Simulation summary

When a Ni₄Si(110) slab (space group I4/m) (film thickness 15.3 Å) is calculated with DFT (r2SCAN), the vacuum work function is 4.47 eV. When an Al₃Ti₂Zn(10-10) slab (space group P6₃/mmc) (film thickness 13.3 Å) is calculated with hybrid DFT (HSE06), the vacuum work function is 4.17 eV. When a LiRuSiTa(110) slab (space group F-43m) (film thickness 10.6 Å) is calculated with DFT (PBEsol), the vacuum work function is 3.68 eV. When a B₂Ta(100) slab (space group I4₁/amd) (film thickness 7.9 Å) is calculated with DFT (PBEsol), the vacuum work function is 5.11 eV. In the lab, B2Ta (P6/mmm) shows a work function of 4.09 eV (298 K). When a La₂PtSn₂(010) slab (space group C2/m) (film thickness 4.6 Å) is calculated with BEEF-vdW, the vacuum work function is 3.18 eV. When a MnP-type TeZr(110) slab (film thickness 5.0 Å) is calculated with r2SCAN+D3(BJ)-ATM+SOC, the vacuum work function is 3.92 eV. We ran DFT (PBEsol) on a Ru₂Si₄Zr₃(010) slab (space group C2/m) (film thickness 6.0 Å) and found that its vacuum work function is 4.33 eV. We ran DFT (r2SCAN) on a NbRh₈(001) slab (space group I4/mmm) (film thickness 7.6 Å) and found that its vacuum work function is 4.82 eV. When an AsScSr(101) slab (space group P4/nmm) (film thickness 11.6 Å) is calculated with DFT (PBEsol), the vacuum work function is 3.51 eV. We ran hybrid DFT (HSE06) on the (100) surface of LuFe4Ge2 (space group P42/mnm) (7.0 Å film) (remark: doubtful) and found that its vacuum work function is 4.67 eV. When the (010) surface of NiSn2 (space group Pnma) (6.0 Å film) is calculated with hybrid DFT (HSE06), the vacuum work function is 4.27 eV. We ran r2SCAN+SOC on a C₄Sc₂Zr₃(001) slab (space group C2/m) (film thickness 14.1 Å) and found that its vacuum work function is 2.50 eV. When a Ga₂Pt₂Rh(11-20) slab (space group P-3m1) (film thickness 8.2 Å) is calculated with r2SCAN+SOC, the vacuum work function is 4.89 eV. We ran DFT (r2SCAN) on an Ag₂CuSe₄Sn(100) slab (space group I-4) (film thickness 14.7 Å) and found that its vacuum work function is 5.25 eV. We ran DFT (r2SCAN) on a CuFe₂Rh₃(10-10) slab (space group P-3m1) (film thickness 10.8 Å) and found that its vacuum work function is 4.45 eV. We ran DFT (LDA) on a CoNi₃Pt(11-20) slab (space group R3m) (film thickness 6.4 Å) and found that its vacuum work function is 4.63 eV. We ran DFT (r2SCAN) on the (101) surface of Zr5MoRh4 (space group P4/mmm) (12.9 Å film) and found that its vacuum work function is 3.92 eV. When a (100)-oriented slab of Fe₄Ni₅Pd₄ (~9 Å thick, indexed on the ordered crystal's axes) is calculated with OFR2, the vacuum work function is 4.53 eV. We ran vdW-DF-cx on a CoNbSi(001) slab (space group P4/nmm) (film thickness 12.3 Å) and found that its vacuum work function is 3.54 eV. We ran DFT (r2SCAN) on a NiTi(001) slab (space group Pnma) (film thickness 10.1 Å) and found that its vacuum work function is 3.73 eV. We ran r2SCAN+SOC on an Al₃Pt₂Rh(110) slab (space group P4/mmm) (film thickness 8.2 Å) and found that its vacuum work function is 4.97 eV. When an Ag₂Cu₃(10-11) slab (space group R-3m) (film thickness 7.0 Å) is calculated with DFT (PBEsol), the vacuum work function is 4.43 eV. When the (100) surface of Mg2Ir2Al (space group Immm) (3.9 Å film) is calculated with DFT (PBEsol), the vacuum work function is 4.46 eV. We ran HISS on an AgPdSr₂(110) slab (space group Fm-3m) (film thickness 7.9 Å) and found that its vacuum work function is 2.67 eV.